Computed values

compound & symmetry & case & method & remark & result \\
\hline
a free-standing (101) film of 8 cation layers cut from polar orthorhombic (Pca21) ZrO2 & - & polar axis c, with 1 × (O replaced by N on the positive face and H⁺ added on the negative face) per 37 Å² cell & r2SCAN+rVV10 & not checked against measurements & average bond distance in metal layer 7 counting from the positively polarised surface 2.139 Å; average bond distance in metal layer 8 counting from the positively polarised surface 2.078 Å \\
InGaZnO$_{4}$ (IGZO) & P2/m, No. 10 & complex formed by antisite Zn on the Ga sublattice and substitutional N on the O site, Ga and Zn ordered in rows, charge +1, spin 1/2, on the O site with 2 Ga and 2 Zn at a mean 1.99 Å, about Cs symmetry, nucleus: In with 6 O at 2.11 to 2.21 Å, 2.97 Å from the atom with the most spin & DD-PBE0 on HSE06 geometries & this charge is never the stable one & e²Qq/h of ¹¹⁵In 137 MHz; Voronoi spin population of the atom -0.001 electrons \\
thermal ALD of TiAl on Al-terminated γ-TiAl(110) from Ti(CH3)Cl3, then Al(N(CH3)2)3, then H2 & - & doses: 10 Pa for 2 s then 100 Pa for 10 s then 100 Pa for 10 s, with 5 s purges & a mean-field microkinetic model on optB88-vdW//rev-vdW-DF2 (worse than guessing on published processes) & this model missed its lab check; growth from the precursor alone may be false; the model has no sink for the precursor's carbon, so any that stays limits growth; saturation is unsure, as dense layers rebuild the surface; no growth of TiAl, with solid TiC favoured; that may be false, as this functional puts deposition too far uphill; the precursor alone deposits more if its residues can form a compound; not yet steady & net Al atom uptake per ALD cycle at 200 °C 0.00 atoms/nm²; net Ti atom uptake per ALD cycle at 200 °C 0.017 atoms/nm²; net Al atom uptake per ALD cycle at 400 °C -0.0087 atoms/nm²; net Ti atom uptake per ALD cycle at 400 °C 0.00 atoms/nm² \\
diamond cubic Si & Fd-3m & Bi on Si's site next to a vacancy of Si, net spin 2 μB at charge +1 and 1 μB at charge 0 & DD-r2SCAN & the spin is unsure; may be a broken-symmetry spin state; such barriers missed their lab check, and real ones can be far lower & classical hole capture barrier at charge 0 from the configuration coordinate diagram 0.16 eV; Marcus barrier for hole capture in charge state 0 0.02 eV \\
a-Si$_{3}$N$_{4}$ with 4.3 NH$_{2}$/nm² and 4.3 NH/nm² & - & tetrakis(dimethylamido)zirconium adsorbed, slab cell with a surface area of 1.16 nm² & r2SCAN+rVV10 & one patch of a glass that a learned potential made; the slab has a lower form & minimum interatomic distance between Zr of the adsorbed molecule and N of the substrate surface 2.59 Å; minimum interatomic distance between N of the adsorbed molecule and H of the substrate surface 2.09 Å; net QTAIM (Bader) charge of the adsorbed species 0.00 e \\
LaF$_{3}$(s) & P-3c1 & etch reaction LaF3(s) + 2 H2(g) → LaH2F(g) + 2 HF(g) & RPBE//r2SCAN+rVV10 & only r2SCAN+rVV10 has a lab check's verdict & overall reaction energy per removed atom 7.24 eV \\
dissociative ionization of gas-phase CHBrI by electron impact to give CBrI⁺ + H + 2e⁻ & - & - & ωB97M-V//ωB97X-D3(BJ) & not checked against measurements & thermodynamic threshold energy at 0 K 12.30 eV \\
clean (0001)-oriented α-Al$_{2}$O$_{3}$ surface & - & C atom (bonded to 3 H and N; one of 4 alike) of intact adsorbed Zr(NEtMe)4, adsorbed at an areal density of 0.73/nm² & HSE06 ΔSCF on r2SCAN+rVV10 geometries & its lab check passed, but had no case like this & C 1s XPS peak position on a binding-energy scale zeroed at the adsorbate-free surface's vacuum level and calibrated with one measured line 290.52 eV \\
gas-phase dissociation SnMe3(CH2Ph)⁺ → SnMe3 + CH2Ph⁺ & - & - & ωB97M-V//ωB97X-D3(BJ) & not checked against measurements & energy change on dissociation at 0 K 2.25 eV \\
the reaction CH3CH2OH* + Br* → CH3CH2O* + HBr* on Mo(110) & - & - & harmonic transition-state theory on optB88-vdW//rev-vdW-DF2 & the same calculation in rev-vdW-DF2 missed its lab check on barriers & log10 k$_{fwd}$ (s⁻¹ per site, unit coverages) at 200 °C 0.7; log10 k$_{fwd}$ (s⁻¹ per site, unit coverages) at 300 °C 2.8; log10 k$_{fwd}$ (s⁻¹ per site, unit coverages) at 400 °C 4.2; log10 of the site-normalized backward rate constant in s⁻¹ at unit coverages, 300 °C 9.5 \\
amorphous In-Ga-Zn oxide (In:Ga:Zn = 5:1:3) & - & Ga atom (bonded to 4 O; 2.59 Å from the defect) at interstitial H (charge -1; as a hydroxyl; nearest metals Ga at 2.4 Å, Ga at 2.6 Å, Zn at 2.6 Å, In at 2.7 Å and In at 2.8 Å) & LAK on r2SCAN geometries & such values missed their lab check; a learned potential made the glass; it may ionize in a larger cell; metals trap two of the electrons, and in HSE06 such forms are almost never as stable as charge +1; includes a lasting rearrangement of the glass & C_Q(⁷¹Ga) 15.1 MHz \\
RuO$_{2}$ adsorbed on Ru/Si-terminated CsCl-type RuSi(110) & - & - & optB88-vdW//rev-vdW-DF2 & the same calculation in rev-vdW-DF2 missed its lab check on binding energies; the surface itself rearranges & ΔG$_{ads}$ (harmonic approximation, 200 °C, 10 Pa) -3.96 eV; ΔG$_{ads}$ (harmonic approximation, 300 °C, 10 Pa) -3.67 eV; ΔG$_{ads}$ (harmonic approximation, 400 °C, 10 Pa) -3.39 eV \\
clean Ru(0001) + 5.3 Cl/nm² & - & recoil ejection of Cl from the surface, 4.096 eV Cl recoil perpendicular to and away from the surface, outermost site, 3 Cl–Ru surface bonds, cell area 0.76 nm², 0 K, one run & r2SCAN molecular dynamics & - & kinetic energy of the chlorine atom's motion normal to the surface at 12.92 fs into the trajectory 3.31 eV; kinetic energy of the chlorine atom's motion normal to the surface at 24.19 fs into the trajectory 2.43 eV; kinetic energy of the chlorine atom's motion normal to the surface at 40.5 fs into the trajectory 1.55 eV; kinetic energy of the chlorine atom's motion normal to the surface at 57.36 fs into the trajectory 1.03 eV; kinetic energy of the chlorine atom's motion normal to the surface at 82.33 fs into the trajectory 0.68 eV \\
gaseous MoCp(OH)2⁻ & - & triplet, anion of: (cyclopentadienyl)dihydroxomolybdenum & r2SCAN-D4//ωB97X-D3(BJ) & - & singlet energy relative to the triplet (without ZPE) 0.19 eV \\
HfO2 & P42/nmc & Cr on Hf's site & HSE06 & this charge state isn't settled & nearest-neighbour Cr–O distance, charge state +2 1.64 Å; Cr off-site displacement, q = +2 0.00 Å; nearest-neighbour Cr–O distance, charge state +1 1.71 Å; Cr off-site displacement, q = +1 0.00 Å; nearest-neighbour Cr–O distance, charge state 0 1.81 Å; Cr off-site displacement, q = 0 0.02 Å \\
gallium zinc oxide (amorphous, 5 Ga per 1 Zn) & - & Ga atom (bonded to 4 O; 3.42 Å from the defect) at an O vacancy holding two H (charge +2; as one H on metal and a hydroxyl; the missing O was bonded to 3 Ga; nearest metals Ga at 1.8 Å, Ga at 1.9 Å, Ga at 2.2 Å, Ga at 3.4 Å and Ga at 3.7 Å) & LAK on r2SCAN geometries & such values missed their lab check; a learned potential made the glass & C_Q(⁷¹Ga) 25.8 MHz \\
CH$_{3}$C(N)N on Co(0001) & - & - & r2SCAN+rVV10//rev-vdW-DF2 & the same calculation in rev-vdW-DF2 missed its lab check & formation energy relative to CH$_{4}$(g), NH$_{3}$(g) and H$_{2}$(g) 2.71 eV \\
indium gallium oxide (amorphous, 1 In per 2 Ga) & - & Ga atom (bonded to 5 O; 2.44 Å from the defect) at an O vacancy holding two H (charge +2; as one H on metal and a hydroxyl; the missing O was bonded to 4 Ga; nearest metals Ga at 1.8 Å, Ga at 2.0 Å, Ga at 2.2 Å, Ga at 2.2 Å and Ga at 3.3 Å) & r²SCAN & such values missed their lab check; a learned potential made the glass & C_Q(⁷¹Ga) 18.5 MHz; η (EFG) 0.39 \\
amorphous multicomponent oxide with In, Ga and Zn cations in a mole ratio of 3:2:1 & - & O atom (bonded to 3 In and 1 Zn; 2.99 Å from the defect) at interstitial H (charge -1; as a hydroxyl; nearest metals Ga at 2.3 Å, Zn at 2.5 Å, Ga at 2.6 Å, In at 2.8 Å and In at 2.8 Å) & r²SCAN & such values missed their lab check; a learned potential made the glass; metals trap two of the electrons, and in HSE06 such forms are almost never as stable as charge +1; includes a lasting rearrangement of the glass & ¹⁷O C_Q -2.89 MHz; η (EFG) 0.24 \\
an extra La atom in amorphous sp²-bonded BN & - & charge +3, mean over cells' lowest sites & r²SCAN & this method missed its lab check; the glass is a bond-switching model & distance from La to its nearest neighbor 2.42 Å \\
vapor-phase oxidative addition (OA) step RhCl(PF3)2 + H2O → RhH(OH)Cl(PF3)2 & - & - & ωB97M-V//ωB97X-D3(BJ) & - & κ$_{Eckart}$ (highest TS, 100 °C) 2.1; κ$_{Eckart}$ (highest TS, 200 °C) 1.6; κ$_{Eckart}$ (highest TS, 300 °C) 1.4; κ$_{Eckart}$ (highest TS, 400 °C) 1.2 \\
TiN(001)/a-SiO$_{2}$/TiN(001) (+1.7 O/nm²) & - & Si atom (bonded to 4 O at 1.61 to 1.65 Å; 3.6 Å into the amorphous SiO2 from the electrode's outer plane) in a stack & LAK ΔSCF on r2SCAN geometries & atoms' shifts narrowly missed their lab check; one small model of the interface; the shift's zero is unsure by a few tenths of an eV; the frozen core made Si's shifts 12% too large in test molecules & Si 2p XPS chemical shift referenced to the average binding energy of amorphous SiO$_{2}$ sites 3 to 5.5 Å from the metal -0.51 eV \\
H interstitial in amorphous In-Ga-Zn-O (In:Ga:Zn = 1:2:1) & - & S4 (171-atom structural model) & r²SCAN & a learned potential made the glass; not checked against measurements; the RPA puts such levels lower in energy & (+1/-1) transition level below the conduction band minimum (most stable site for each charge state, hydride only for charge -1) -1.14 eV; depth of the thermodynamic transition level ε(+1/-1) below the CBM, using the most stable site for each charge -0.93 eV \\
gaseous HfCl4(SMe2)⁻ & - & doublet, anion of: tetrachloro(dimethyl sulfide)hafnium & ωB97X-D3(BJ) & - & maximum Cl-Hf-S angle 161 ° \\
pristine Au(111) & - & ordered monolayer of the thiol C2H6S (R-SH → RS* + ½ H2, R = ethyl), molecular coverage 3.92 nm⁻², 2 per periodic cell & rev-vdW-DF2 & not checked against measurements; without the herringbone reconstruction & surface work function prior to functionalisation 5.49 eV \\
Ni$_{2}$Si (dinickel silicide) & Pnma, No. 62 & (012) surface plane, outer planes as cut: Ni/Ni/Si/Si at depths of 0.0/0.1/0.3/0.5 Å, axes: 5.0 × 3.7 × 7.0 Å & r2SCAN+rVV10//rev-vdW-DF2 & not checked against measurements & E$_{surf}$ 2.51 J m-2 \\
amorphous SiO2 with 4.1 OH per nm² & - & reaction [C2H3O2]* + Hf(OiPr)4 → OiPr* + [C2H3O2]Hf(OiPr)3 (Hf(OiPr)4 = tetraisopropoxohafnium) at a full inhibitor layer of acetic acid (bound by AcOH + OH* → C2H3O2* + H2O; 3.4 per nm²), 1.45 nm² cell, gas at 10 Pa & transition-state theory on r2SCAN+rVV10 & not checked against measurements; an unconfirmed saddle; one patch of a glass that a learned potential made; the slab has a lower form; with estimated vibrations & log10 of the prefactor of the reaction from the adsorbed state in s⁻¹ at 250 °C 13.1; log10[k(250 °C)/s⁻¹] for the adsorbed precursor state reacting 5.3 \\
reaction MoOCl4(g) + 6 Si2Cl6(g) + H2(g) → MoSi2(s) + 10 SiCl4(g) + H2O(g) & - & - & RPBE//rev-vdW-DF2 & this method missed its lab check, putting depositions too far uphill & E$_{elec}$(products) − E$_{elec}$(reactants) -4.15 eV; Gibbs reaction energy at 200 °C, all gases at 1 bar each -5.55 eV; Gibbs reaction energy at 300 °C, all gases at 1 bar each -5.83 eV; Gibbs reaction energy at 400 °C, all gases at 1 bar each -6.10 eV \\
gas-phase reaction TeH(NEt2) → TeH2 + EtN=CHMe & - & - & CCSD(T)//PBE0-D3(BJ) & not checked against measurements & molar enthalpy of reaction, Δ_rH_m, at 298 K 20.0 kJ mol⁻¹ \\
polar orthorhombic (Pca21) HfO2 with Ni on 3.12% of the cation sites and compensating vacancies on 1.56% of the O sites & - & stress-free, one quasi-random Hf31NiO63 cell & GGA-PBEsol & not checked against measurements & a-axis lattice constant 5.225 Å; unit-cell edge b 5.014 Å; cell length c 5.053 Å \\
product complex of the gas-phase reaction Hf(N(CH3)2)3Cp + SiH3NHSiH3 → Hf(N(SiH3)2)(N(CH3)2)2Cp + HN(CH3)2 & - & singlet; second reactant: a molecular model of an imide bridge; surface modeled: silicon nitride & ωB97X-D3(BJ) & - & entropy relative to the separated reactants at 298 K and 1 bar -234.5 J/(mol K); r(Hf–Si) for the extra bond linking the two reactants 3.29 Å; Hf-Si MBO (additional reactant–reactant bond) 0.14; Hirshfeld charge of the first reactant fragment 0.29 e \\
p(2×2) asymmetric-dimer structure of clean Si$_{0.5}$Ge$_{0.5}$(100) & - & GeCl4 adsorbed, slab cell with a surface area of 1.22 nm² & transition-state theory on HSE06-D3(BJ)//r2SCAN+rVV10 & not checked against measurements; one random arrangement of the alloy & activation energy of non-dissociative desorption at 250 °C (Arrhenius) 0.57 eV; log10 of the first-order rate constant for molecular desorption in s⁻¹ at 150 °C 8.9; log10 of the first-order rate constant for molecular desorption in s⁻¹ at 250 °C 10.2; log10 of the first-order rate constant for molecular desorption in s⁻¹ at 350 °C 11.1; log10 of the first-order rate constant for molecular desorption in s⁻¹ at 450 °C 11.7 \\